DFT results

Within r²SCAN+U, VF2 (Pmn21) (temperature: 300) is found to have a Γ_4ph/Γ_total of heat-carrying phonons at 300 K (r2SCAN+U, BTE) of 13.0 % and a thermal-conductivity-weighted median phonon mean free path Λ50 at 300 K (Boltzmann transport, r2SCAN with Hubbard U) of 18.1 nm.

Within r²SCAN+rVV10, the (130) surface of Cs2RbBiTe3 (Pnma) is found to have a surface energy γ of 0.26 J/m².

Within DFT (r2SCAN), ZnAlNOF6 (Pnma) is found to have a net magnetization of 0.00 μ_B/atom.

Within r²SCAN+rVV10, LiSbO2 (P21/c) is found to have a net magnetization of 0.00 μ_B/atom.

Within full matrix elements in PBEsol, on HSE06's bands, TbBiO3 (R-3) (carriers: electrons) is found to have an electron mobility μe (full matrix elements) of 42 cm2/V·s.

I-Cu2WSe4 was studied in DFT (r2SCAN), where its net magnetization equals 0.00 μ_B/atom.

Within LAK, BaSrGe (Pnma) is found to have a theoretical direct gap Eg^dir of 0.27 eV and a theoretical band gap in the presence of spin-orbit coupling of 0.27 eV.

Within Boltzmann equation in the hybrid HSE06, Li5Cu4V3S12 (P222) (temperature: 300) is found to have a HSE06-BTE ⟨κl⟩ at 300 K of 3.76 W m⁻¹ K⁻¹, a smallest principal value of the lattice thermal conductivity tensor at 300 K (HSE06) of 1.98 W m⁻¹ K⁻¹, a HSE06 anisotropy ratio (max/min) of the lattice thermal conductivity at 300 K of 3.3, an average frequency-normalised phonon broadening at 300 K at the HSE06 level of 2.6 % and a proportion of lattice thermal conductivity due to interband phonon tunnelling at 300 K (Boltzmann transport, HSE06) of 3.63 %.

Si7P8 (C2/m) was studied in HSEsol, where its theoretical direct gap Eg^dir equals 0.60 eV, its mass per unit volume equals 2.29 g/cm³ and its energy above the convex hull of competing phases equals 51 meV per atom.

Rb10Cu2Cd3Sn3Sb2 (Cmcm) was studied in Boltzmann equation in r²SCAN, where its wave-like tunneling fraction of the lattice thermal conductivity at 300 K from the Boltzmann transport equation with r2SCAN equals 37.91 %, its mean relative spectral width of the phonon modes at 300 K from Boltzmann transport theory at the r²SCAN level equals 5.78 % and its average lattice thermal conductivity at 300 K (r2SCAN) equals 0.44 W m⁻¹ K⁻¹.

Within r²SCAN+rVV10, Ca6BiS2ClF10 (I4mm) is found to have an E_form of -3.61 eV per atom.

sulvanite Cu3VS4 was studied in r²SCANh, where its theoretical direct gap Eg^dir equals 2.20 eV, its mass per unit volume equals 3.91 g/cm³ and its energy above the convex hull of competing phases equals -114 meV per atom. In experiments on it, the density is 3.92 g/cm³ (sulvanite, calculated from unit cell, X-ray).

2H-TaTe2 (P63/mmc) was studied in r²SCAN+rVV10, where its shear modulus G equals 23 GPa and its Young's modulus equals 56 GPa.

Within DFT-PBEsol, OsIr7Al8 (Pm-3m) is found to have a shear modulus G of 141 GPa and a Young's modulus of 357 GPa.

Ge2Te3 (P-31m) was studied in rev-vdW-DF2, where its net magnetization equals 0.00 μ_B/atom.

Cs4TlPb2BiO6 (R3m) was studied in Boltzmann equation in r²SCAN, where its mean relative spectral width of the phonon modes at 300 K from Boltzmann transport theory at the r²SCAN level equals 51.96 %.